DFT results

BLYP run on akimotoite (MgSiO3), substitutional ruthenium impurity at the silicon site, sublattice concentration 1/14 finished: net spin moment of the cell = 2 μB, largest spin moment on one atom = 1.366 μB
DFT (PBEsol) run on NbCrCa2O6 (space group P21/c), neutral missing chromium atom, 40-atom supercell (remark: not the ground state) finished: net spin moment of the cell = 6 μB, largest spin moment on one atom = 1.769 μB
DFT (LDA) run on SnCuLa3S7 (space group P63), substitutional arsenic impurity at the sulfur site (site 3 of 3), sublattice concentration 1/28 finished: net spin moment of the cell = 1 μB, largest spin moment on one atom = 0.448 μB
DFT (PBEsol) run on trigonal silver fulminate (AgNCO), substitutional phosphorus impurity at the carbon site, sublattice concentration 1/6 (remark: doubtful) finished: net spin moment of the cell = 0.500 μB, largest spin moment on one atom = 0.095 μB
DFT (PBEsol) run on tetragonal WO3 (space group P4/ncc), substitutional nickel impurity at the tungsten site, x_Ni = 12.5% finished: net spin moment of the cell = 2 μB
DFT (PBEsol) run on AlGa5N6 (space group Pmm2), substitutional mercury impurity at the gallium site (site 1 of 3), sublattice concentration 1/20 (remark: doubtful: the moment doesn't fit the electron count, so bands are partly filled on this k-mesh) finished: net spin moment of the cell = 0.697 μB, largest spin moment on one atom = 0.135 μB
DFT (r2SCAN) run on AlK2H5 (space group P4/mmm), neutral missing hydrogen atom (2-fold site), 32-atom supercell finished: net spin moment of the cell = 1 μB, largest spin moment on one atom = 0.023 μB
DFT (LDA) run on antifluorite Mg2Si, substitutional niobium impurity at the magnesium site, x_Nb = 6.25% (remark: doubtful) finished: net spin moment of the cell = 0.474 μB, largest spin moment on one atom = 0.098 μB
TASK run on SrRuOsO6 (space group P312), S substituting for O, 5.56% S finished: net spin moment of the cell = 0.008 μB
PBEsol+D3 run on Sn2Ge2AsO7 (space group Cm), two solute atoms far from each other (remark: doubtful: the moment doesn't fit the electron count, so bands are partly filled on this k-mesh) finished: net spin moment of the cell = 1.72 μB, largest spin moment on one atom = 0.646 μB
r²SCAN+rVV10 run on ZrBr2I2 (space group P-1), substitutional vanadium impurity at the zirconium site, sublattice concentration 1/6 finished: net spin moment of the cell = 1 μB, largest spin moment on one atom = 1.171 μB
DFT (PBEsol) run on MnMg2O3 (space group C2/m), substitutional indium impurity at the magnesium site, sublattice concentration 1/8 (remark: doubtful) finished: net spin moment of the cell = 0.026 μB, largest spin moment on one atom = 3.954 μB
DFT (PBEsol) run on Cd2MgSeTe2 (space group P3m1), substitutional antimony impurity at the tellurium site (site 4 of 4), sublattice concentration 1/12 (remark: doubtful: the moment doesn't fit the electron count, so bands are partly filled on this k-mesh) finished: net spin moment of the cell = 0.555 μB, largest spin moment on one atom = 0.112 μB
rev-vdW-DF2 run on N2H3I3 (space group P21/m), neutral missing iodine atom (site 2 of 3), 32-atom supercell finished: net spin moment of the cell = 0.999 μB, largest spin moment on one atom = 0.417 μB
BEEF-vdW run on ScGaO3 (space group R3), Ti substituting for Sc (site 1 of 2), 1 in 8 finished: net spin moment of the cell = 0.999 μB, largest spin moment on one atom = 0.722 μB
PBEsol+SOC run on CrSr2BaF8 (space group P-1), neutral missing strontium atom, 36-atom supercell finished: net spin moment of the cell = 9.996 μB, largest spin moment on one atom = 3.640 μB, largest orbital moment on one atom, in size = 0.040 μB
hybrid DFT (HSE06) run on PtSnHfS6, substitutional antimony impurity at the platinum site in a sheet, sublattice concentration 1/4 (remark: doubtful) finished: net spin moment of the cell = 1 μB
hybrid DFT (HSE06) run on L12 AlNi3, substitutional niobium impurity at the aluminum site, sublattice concentration 1/8 (remark: doubtful) finished: net spin moment of the cell = 5.014 μB
HISS run on Pt5Co (space group Amm2), neutral missing platinum atom (site 1 of 5), 36-atom supercell finished: net spin moment of the cell = 26.2 μB, largest spin moment on one atom = 2.574 μB
DFT (r2SCAN) run on Ni2La2O5 (space group C2/c), substitutional nitrogen impurity at the oxygen site (4-fold site), sublattice concentration 1/20 finished: net spin moment of the cell = 7.01 μB, largest spin moment on one atom = 1.549 μB
DFT (PBEsol) run on ordered Mg0.25Cd0.75Te (space group Amm2), substitutional bismuth impurity at the cadmium site (site 1 of 2), x_Bi = 8.33% (remark: doubtful) finished: net spin moment of the cell = 0.111 μB, largest spin moment on one atom = 0.035 μB
DFT (r2SCAN) run on BeRbF3 (space group P212121), neutral hydrogen at an interstitial site, 40-atom supercell finished: net spin moment of the cell = 1 μB
OFR2 run on SnBaO3 (space group R-3), neutral missing barium atom, 40-atom supercell finished: net spin moment of the cell = 2 μB, largest spin moment on one atom = 0.264 μB
DFT (PBEsol) run on GaSe (space group P-6m2), Rh substituting for Ga (site 1 of 2), 1 in 16 (remark: doubtful) finished: net spin moment of the cell = 0.221 μB, largest spin moment on one atom = 0.130 μB
PBEsol+SOC run on Mg3BN3 (space group P4/mmm), substitutional manganese impurity at the boron site, sublattice concentration 1/8 (remark: doubtful) finished: net spin moment of the cell = 0.499 μB, largest spin moment on one atom = 1.207 μB, largest orbital moment on one atom, in size = 0.090 μB
GAM run on Mg2BaSb2 (space group C2/c), substitutional tellurium impurity at the antimony site, sublattice concentration 1/16 (remark: doubtful) finished: net spin moment of the cell = 1 μB
r²SCAN+SOC run on GeAs2Te4 (space group R-3m), substitutional tungsten impurity at the germanium site, sublattice concentration 1/4 (remark: doubtful: the moment doesn't fit the electron count, so bands are partly filled on this k-mesh) finished: net spin moment of the cell = 3.249 μB, largest spin moment on one atom = 1.902 μB, largest orbital moment on one atom, in size = 0.080 μB
AM05 run on B20 RuGe (space group P213), substitutional chromium impurity at the ruthenium site, sublattice concentration 1/16 (remark: doubtful: the moment doesn't fit the electron count, so bands are partly filled on this k-mesh) finished: net spin moment of the cell = 2.475 μB, largest spin moment on one atom = 2.445 μB
DFT (PBEsol) run on CdBeMg2S4 (space group R3m), substitutional silver impurity at the cadmium site (site 1 of 2), sublattice concentration 1/6 (remark: doubtful: the moment doesn't fit the electron count, so bands are partly filled on this k-mesh) finished: net spin moment of the cell = 0.524 μB, largest spin moment on one atom = 0.092 μB
TASK run on SiO2 (space group Ibam), Bi substituting for Si (site 1 of 2), 1 in 12 finished: net spin moment of the cell = 1.001 μB, largest spin moment on one atom = 0.271 μB
r²SCAN0 run on AlIn5As3Sb3 (space group Pm), neutral indium-on-arsenic antisite (site 1 of 3), 24-atom supercell (remark: doubtful) finished: net spin moment of the cell = 0.000 μB
BLYP run on PtS (space group P42/m), substitutional cobalt impurity at the platinum site (site 3 of 3), x_Co = 6.25% finished: net spin moment of the cell = 1.001 μB, largest spin moment on one atom = 0.999 μB